Calculated properties

Ga5BN6 in P-62m
functional: PET-OMat-S (machine-learned potential)
remark: doubtful: it includes the strain energy of another functional's geometry
mixing energy relative to BN and GaN in the P-6m2 structure: 118.7 meV per atom